{"compound": "Ni3InAl2", "space_group": "P4/mmm", "method": "PET-OMat-S (machine-learned potential)", "shear modulus (VRH average) [GPa]": 62.59, "E_VRH [GPa]": 163.1, "elastic constant C11 [GPa]": 186.2, "elastic constant C12 [GPa]": 125.2, "elastic constant C13 [GPa]": 102.0, "elastic constant C33 [GPa]": 213.2}
{"compound": "ScNb2Si2", "space_group": "P4/mbm", "method": "SevenNet-l3i5 (machine-learned potential)", "shear modulus (VRH average) [GPa]": 78.86, "E_VRH [GPa]": 197.3, "elastic constant C11 [GPa]": 209.7, "elastic constant C12 [GPa]": 65.77, "elastic constant C13 [GPa]": 103.4, "elastic constant C33 [GPa]": 234.9}
{"compound": "Zn2Sn2P2BiSb", "space_group": "P1", "method": "PET-MAD-S 1.6 (machine-learned potential)", "shear modulus (VRH average) [GPa]": 29.14, "E_VRH [GPa]": 73.84, "maximum phonon frequency at Γ (simulation cell) [1/cm]": 321.8, "ΔH_mix relative to ZnSnPSb (Cc) and ZnSnPBi (Cc) [meV per atom]": 1.257, "Poisson's ratio νH in the Hill approximation": 0.267, "longitudinal sound speed in the polycrystalline material [km/s]": 3.979}
{"compound": "Ag2GeTe3", "space_group": "Cc", "method": "SevenNet-0 (machine-learned potential)", "shear modulus (VRH average) [GPa]": 6.01, "E_VRH [GPa]": 17.08, "Poisson's ratio νH in the Hill approximation": 0.420, "longitudinal sound speed in the polycrystalline material [km/s]": 2.764, "aggregate shear-wave velocity VS [km/s]": 1.024, "Debye temperature derived from elastic moduli [K]": 108.6}
{"compound": "CsLiHgSe2", "space_group": "I-4m2", "method": "r2SCAN meta-GGA", "shear modulus (VRH average) [GPa]": 13.98, "E_VRH [GPa]": 35.13, "elastic constant C11 [GPa]": 52.94, "elastic constant C12 [GPa]": 9.50, "elastic constant C13 [GPa]": 14.58, "elastic constant C33 [GPa]": 35.15}
{"compound": "NaGe6", "space_group": "Cmcm", "method": "MACE-MPA-0 (machine-learned potential)", "shear modulus (VRH average) [GPa]": 22.79, "E_VRH [GPa]": 59.69, "maximum phonon frequency at Γ (simulation cell) [1/cm]": 240.5, "Poisson's ratio νH in the Hill approximation": 0.310, "longitudinal sound speed in the polycrystalline material [km/s]": 4.141, "aggregate shear-wave velocity VS [km/s]": 2.175}
{"compound": "Nb2Hf3C3N2", "space_group": "I4/mmm", "method": "MACE-MPA-0 (machine-learned potential)", "shear modulus (VRH average) [GPa]": 178.2, "E_VRH [GPa]": 444.8, "elastic constant C11 [GPa]": 553.2, "elastic constant C12 [GPa]": 216.1, "elastic constant C13 [GPa]": 143.5, "elastic constant C33 [GPa]": 539.2}
{"compound": "CuHg2AlTe4", "space_group": "Pmn21", "method": "PET-OMat-S (machine-learned potential)", "shear modulus (VRH average) [GPa]": 16.60, "E_VRH [GPa]": 43.79, "Poisson's ratio νH in the Hill approximation": 0.319}
{"compound": "Ni3Pt2Fe4Mn", "space_group": "P4mm", "method": "PET-OMat-S (machine-learned potential)", "shear modulus (VRH average) [GPa]": 77.77, "E_VRH [GPa]": 167.4, "elastic constant C11 [GPa]": 181.9, "elastic constant C12 [GPa]": -61.95, "elastic constant C13 [GPa]": 56.41, "elastic constant C33 [GPa]": 181.1}
{"compound": "Nb3VB4", "space_group": "Cm", "method": "PET-MAD-S 1.6 (machine-learned potential)", "shear modulus (VRH average) [GPa]": 188.8, "E_VRH [GPa]": 444.4, "maximum phonon frequency at Γ (simulation cell) [1/cm]": 662.0, "ΔH_mix relative to NbB (Cmcm) and VB (Cmcm) [meV per atom]": 52.41, "Poisson's ratio νH in the Hill approximation": 0.177, "longitudinal sound speed in the polycrystalline material [km/s]": 8.231}
{"compound": "Al3AgCuSc", "space_group": "P63/mmc", "method": "PET-OMAD-S (machine-learned potential)", "shear modulus (VRH average) [GPa]": 59.66, "E_VRH [GPa]": 149.2, "maximum phonon frequency at Γ (simulation cell) [1/cm]": 488.6, "Poisson's ratio νH in the Hill approximation": 0.251, "longitudinal sound speed in the polycrystalline material [km/s]": 6.009, "aggregate shear-wave velocity VS [km/s]": 3.466}
{"compound": "InCd3Ir2Sr4", "space_group": "Cm", "method": "MACE-MPA-0 (machine-learned potential)", "shear modulus (VRH average) [GPa]": 15.81, "E_VRH [GPa]": 41.22, "maximum phonon frequency at Γ (simulation cell) [1/cm]": 141.6, "ΔH_mix relative to Sr2IrCd2 (C2/m) and Sr2IrIn2 (C2/m) [meV per atom]": -12.21, "Poisson's ratio νH in the Hill approximation": 0.304, "longitudinal sound speed in the polycrystalline material [km/s]": 2.881}
{"compound": "NiPt2PdGe2", "space_group": "P3m1", "method": "MACE-MPA-0 (machine-learned potential)", "shear modulus (VRH average) [GPa]": 37.35, "E_VRH [GPa]": 103.1, "elastic constant C11 [GPa]": 218.7, "elastic constant C12 [GPa]": 148.6, "elastic constant C13 [GPa]": 118.3, "elastic constant C33 [GPa]": 144.6}
{"compound": "CaSrBa2Te4", "space_group": "P2/m", "method": "PET-OMat-S (machine-learned potential)", "shear modulus (VRH average) [GPa]": 18.16, "E_VRH [GPa]": 45.44, "Poisson's ratio νH in the Hill approximation": 0.251}
{"compound": "Pt2Pd2Fe", "space_group": "Cm", "method": "MACE-MPA-0 (machine-learned potential)", "shear modulus (VRH average) [GPa]": 71.83, "E_VRH [GPa]": 192.6, "maximum phonon frequency at Γ (simulation cell) [1/cm]": 188.0, "ΔH_mix relative to FePt4 (I4/m) and FePd4 (I4/m) [meV per atom]": -8.833, "Poisson's ratio νH in the Hill approximation": 0.341, "longitudinal sound speed in the polycrystalline material [km/s]": 4.508}
{"compound": "Ta2TiNi3Al18", "space_group": "C2", "method": "EAM (force field)", "shear modulus (VRH average) [GPa]": 29.97, "E_VRH [GPa]": 80.11, "maximum phonon frequency at Γ (simulation cell) [1/cm]": 306.7, "ΔH_mix relative to TiNiAl6 (C2) and TaNiAl6 (C2) [meV per atom]": -0.069, "Poisson's ratio νH in the Hill approximation": 0.337, "longitudinal sound speed in the polycrystalline material [km/s]": 5.124}
{"compound": "BeCu2Cl4", "space_group": "I-42m", "method": "PET-OMAD-S (machine-learned potential)", "shear modulus (VRH average) [GPa]": 13.06, "E_VRH [GPa]": 34.69, "elastic constant C11 [GPa]": 43.57, "elastic constant C12 [GPa]": 22.12, "elastic constant C13 [GPa]": 31.86, "elastic constant C33 [GPa]": 52.03}
{"compound": "chalcopyrite cadmium germanium arsenide", "space_group": "I-42d", "method": "DFT (PBEsol)", "shear modulus (VRH average) [GPa]": 28.99, "E_VRH [GPa]": 75.23, "elastic constant C11 [GPa]": 90.23, "elastic constant C12 [GPa]": 48.63, "elastic constant C13 [GPa]": 49.46, "elastic constant C33 [GPa]": 81.86, "observed": "shear modulus = 28 GPa, Young's modulus = 76.2 GPa, C11 = 98 GPa (single crystal), C12 = 59.6 GPa (tetragonal, single crystal, 298 K), C13 = 59.7 GPa (tetragonal, single crystal, 298 K), C33 = 83.4 GPa (chalcopyrite, single crystal, 290 K, ultrasonic wave velocity)"}
{"compound": "In2Cs2As2O", "space_group": "C2/m", "method": "DFT (PBEsol)", "shear modulus (VRH average) [GPa]": 16.92, "E_VRH [GPa]": 41.99, "Poisson's ratio νH in the Hill approximation": 0.240, "longitudinal sound speed in the polycrystalline material [km/s]": 3.033, "aggregate shear-wave velocity VS [km/s]": 1.773, "Debye temperature derived from elastic moduli [K]": 190.2}
{"compound": "Si3Ge2C3", "space_group": "C2", "method": "GFN1-xTB (tight binding)", "shear modulus (VRH average) [GPa]": 82.46, "E_VRH [GPa]": 207.3, "Poisson's ratio νH in the Hill approximation": 0.257, "hardness (Vickers, empirical estimate) [GPa]": 12.45, "longitudinal sound speed in the polycrystalline material [km/s]": 8.055, "aggregate shear-wave velocity VS [km/s]": 4.608}
{"compound": "Sn2InPt3La3", "space_group": "Amm2", "method": "MACE-MPA-0 (machine-learned potential)", "shear modulus (VRH average) [GPa]": 36.36, "E_VRH [GPa]": 95.41, "Poisson's ratio νH in the Hill approximation": 0.312, "longitudinal sound speed in the polycrystalline material [km/s]": 3.596, "aggregate shear-wave velocity VS [km/s]": 1.880, "Debye temperature derived from elastic moduli [K]": 216.2}
{"compound": "SnAu2S2Te", "space_group": "Cmc21", "method": "PET-OMAD-S+D3(BJ) (machine-learned potential)", "remark": "doubtful: it relaxed to a cell whose proportions differ from the given one's by over 8%", "shear modulus (VRH average) [GPa]": 9.56, "E_VRH [GPa]": 26.22, "maximum phonon frequency at Γ (simulation cell) [1/cm]": 369.5, "Poisson's ratio νH in the Hill approximation": 0.371, "longitudinal sound speed in the polycrystalline material [km/s]": 2.392, "aggregate shear-wave velocity VS [km/s]": 1.083}
{"compound": "MoVSi4", "space_group": "Cmme", "method": "DFT (PBEsol)", "remark": "doubtful", "shear modulus (VRH average) [GPa]": 157.0, "Poisson's ratio νH in the Hill approximation": 0.192, "longitudinal sound speed in the polycrystalline material [km/s]": 8.606, "aggregate shear-wave velocity VS [km/s]": 5.315, "Debye temperature derived from elastic moduli [K]": 744.0}
{"compound": "Zn8AuCuHf2", "space_group": "Immm", "method": "PET-OMAD-S (machine-learned potential)", "shear modulus (VRH average) [GPa]": 34.93, "E_VRH [GPa]": 95.18, "maximum phonon frequency at Γ (simulation cell) [1/cm]": 241.8, "ΔH_mix relative to HfAuZn4 (P6/mmm) and HfCuZn4 (P6/mmm) [meV per atom]": 2.741, "Poisson's ratio νH in the Hill approximation": 0.362, "longitudinal sound speed in the polycrystalline material [km/s]": 3.925}
{"compound": "RhCo5Ni2", "space_group": "Pmmn", "method": "PET-OMat-S (machine-learned potential)", "shear modulus (VRH average) [GPa]": 89.55, "E_VRH [GPa]": 227.4, "Poisson's ratio νH in the Hill approximation": 0.270, "longitudinal sound speed in the polycrystalline material [km/s]": 5.481, "aggregate shear-wave velocity VS [km/s]": 3.077, "Debye temperature derived from elastic moduli [K]": 454.3}
{"compound": "AlKS2", "space_group": "C2/c", "method": "PET-OMat-S (machine-learned potential)", "shear modulus (VRH average) [GPa]": 8.98, "E_VRH [GPa]": 22.55, "Poisson's ratio νH in the Hill approximation": 0.256, "longitudinal sound speed in the polycrystalline material [km/s]": 3.758, "aggregate shear-wave velocity VS [km/s]": 2.153, "Debye temperature derived from elastic moduli [K]": 234.8}
{"compound": "ScYC3N6", "space_group": "Cm", "method": "r2SCAN meta-GGA", "shear modulus (VRH average) [GPa]": 50.67, "E_VRH [GPa]": 132.8, "ΔH_mix relative to Y2C3N6 (C2/m) and Sc2C3N6 (C2/m) [meV per atom]": 10.97, "Poisson's ratio νH in the Hill approximation": 0.310, "longitudinal sound speed in the polycrystalline material [km/s]": 7.556, "aggregate shear-wave velocity VS [km/s]": 3.961}
{"compound": "MgCd2ZnO4", "space_group": "Cmmm", "method": "BLYP+D3", "shear modulus (VRH average) [GPa]": 44.84, "E_VRH [GPa]": 118.0, "Poisson's ratio νH in the Hill approximation": 0.316, "longitudinal sound speed in the polycrystalline material [km/s]": 5.140, "aggregate shear-wave velocity VS [km/s]": 2.667, "Debye temperature derived from elastic moduli [K]": 383.3}
{"compound": "Li2Rb2STe", "space_group": "P4mm", "method": "DFT (PBEsol)", "shear modulus (VRH average) [GPa]": 13.69, "E_VRH [GPa]": 34.26, "elastic constant C11 [GPa]": 44.45, "elastic constant C12 [GPa]": 9.75, "elastic constant C13 [GPa]": 15.56, "elastic constant C33 [GPa]": 35.67}
{"compound": "Zr6N6TeS2", "space_group": "P-31m", "method": "DFT (PBEsol)", "shear modulus (VRH average) [GPa]": 80.25, "E_VRH [GPa]": 206.2, "maximum phonon frequency at Γ (simulation cell) [1/cm]": 658.8, "ΔH_mix relative to Zr2N2Te (P-3m1) and Zr2N2S (P-3m1) [meV per atom]": 43.89, "Poisson's ratio νH in the Hill approximation": 0.285, "longitudinal sound speed in the polycrystalline material [km/s]": 6.630}
{"compound": "Sn2Mn2Cu", "space_group": "Pmma", "method": "PET-OMat-S (machine-learned potential)", "shear modulus (VRH average) [GPa]": 29.24, "E_VRH [GPa]": 77.77, "Poisson's ratio νH in the Hill approximation": 0.330}
{"compound": "Bi2Mg2Ba", "space_group": "I4/mmm", "method": "DFT (PBEsol)", "shear modulus (VRH average) [GPa]": 15.61, "E_VRH [GPa]": 40.67, "elastic constant C11 [GPa]": 69.49, "elastic constant C12 [GPa]": 14.73, "elastic constant C13 [GPa]": 22.50, "elastic constant C33 [GPa]": 51.65}